Computed values

Formula & Theory & Remark & Total (electronic + ionic) dielectric constant of the film's bulk phase along the interface normal & Bulk ε$_∞$ of the film material along the surface normal \\
\hline
Pbca HfO$_2$(001)/Fm$\bar{3}$m Ni(100) interface & r2SCAN+rVV10 & this method missed its lab check & 18.9 & 4.77 \\
P4/nmm LaOBr(001) on Fm-3m Cu(100) & r2SCAN+rVV10 & this method missed its lab check & 11.1 & 4.27 \\